DFT results

Calculations on one HF molecule in amorphous SiOₓ with x = 1.5 (modelled as Si44O66) (at one cell's lowest site, centred 2.68 Å from the nearest atom of the undisturbed glass, closest contact H to O 1.73 Å, at rest) with r²SCAN+rVV10 (remark: the glass is a bond-switching model) yield a sum of the net Bader charges of the molecule's atoms of -0.04 e, a separation of the bonded atoms in the molecule of 0.952 Å, a largest atomic displacement u_max (glass atoms only) of 0.07 Å and an energy cost of deforming the glass of 0.05 eV.
With r²SCAN+rVV10, we obtain for one H2O molecule in La2Si2O7 (amorphous) (at one cell's bottleneck, in a ring of 3 La, 1 Si and 4 O atoms, centred 1.66 Å from the nearest atom of the undisturbed glass, closest contact H to O 1.40 Å, at the transition state) (remark: a learned potential made the glass; bonds of the glass change; for the intact gas, which may also react with the glass) a sum of the net Bader charges of the molecule's atoms of -0.05 e, an internuclear distance of the longest bond in the molecule of 1.017 Å, a largest atomic displacement u_max (glass atoms only) of 0.84 Å and an energy cost of deforming the glass of 1.22 eV.
Calculations on one H2O molecule in amorphous As2Se3 (at one cell's bottleneck, centred 1.99 Å from the nearest atom of the undisturbed glass, closest contact H to Se 2.32 Å, at the transition state) with r²SCAN+rVV10 (remark: a learned potential made the glass; one of the path's saddles is unconfirmed, so the barrier may be too low; a lower path may be missing) yield a sum of the net Bader charges of the molecule's atoms of -0.06 e, an internuclear distance of the longest bond in the molecule of 0.975 Å, a largest atomic displacement u_max (glass atoms only) of 1.42 Å and an energy cost of deforming the glass of 0.69 eV.
Calculations on one N2 molecule in TiSi2O6 (amorphous) (at one cell's bottleneck, in a ring of 3 Ti, 3 Si and 6 O atoms, centred 2.08 Å from the nearest atom of the undisturbed glass, closest contact N to O 2.59 Å, at the transition state) with r²SCAN+rVV10 (remark: a learned potential made the glass) yield a sum of the net Bader charges of the molecule's atoms of -0.04 e, a separation of the bonded atoms in the molecule of 1.112 Å, a largest atomic displacement u_max (glass atoms only) of 0.52 Å and an energy cost of deforming the glass of 0.49 eV.
Calculations on one triplet O2 molecule in GeO2 (amorphous) (at one cell's bottleneck, in a ring of 8 Ge and 8 O atoms, centred 1.44 Å from the nearest atom of the undisturbed glass, closest contact O to O 2.57 Å, at the transition state) with r²SCAN+rVV10 (remark: a learned potential made the glass; bonds of the glass change; the search can miss sites where the gas takes an electron or reacts; the barrier is only a lower bound for its path) yield a sum of the net Bader charges of the molecule's atoms of -0.04 e, a molecular spin population as a fraction of that of the isolated molecule of 0.98, a separation of the bonded atoms in the molecule of 1.224 Å, a largest atomic displacement u_max (glass atoms only) of 1.32 Å and an energy cost of deforming the glass of 0.91 eV.
With r²SCAN+rVV10, we obtain for one H2 molecule in amorphous GeSe (at one cell's lowest site, centred 2.91 Å from the nearest atom of the undisturbed glass, closest contact H to Se 2.75 Å, at rest) (remark: a learned potential made the glass) a sum of the net Bader charges of the molecule's atoms of -0.03 e, a separation of the bonded atoms in the molecule of 0.749 Å, a largest atomic displacement u_max (glass atoms only) of 0.28 Å and an energy cost of deforming the glass of 0.03 eV.
With r²SCAN+rVV10, we obtain for one N2 molecule in GeS2 (amorphous) (solute at rest in its lowest-energy site in one amorphous cell, centred 3.79 Å from the nearest atom of the solute-free host, minimum solute–host separation r(N–S) = 3.41 Å) (remark: a learned potential made the glass) a sum of the net Bader charges of the molecule's atoms of -0.03 e, a separation of the bonded atoms in the molecule of 1.113 Å, a largest atomic displacement u_max (glass atoms only) of 0.05 Å and an energy cost of deforming the glass of 0.00 eV.
Calculations on one triplet O2 molecule in ZrSiO4 (amorphous) (at rest in the lowest-energy site of one cell, centered 2.75 Å from the nearest atom of the pristine glass, shortest O–O contact 2.85 Å) with r²SCAN+rVV10 (remark: a learned potential made the glass; the search can miss sites where the gas takes an electron or reacts) yield a sum of the net Bader charges of the molecule's atoms of -0.03 e, a molecular spin population as a fraction of that of the isolated molecule of 0.99, a separation of the bonded atoms in the molecule of 1.225 Å, a largest atomic displacement u_max (glass atoms only) of 0.08 Å and an energy cost of deforming the glass of 0.01 eV.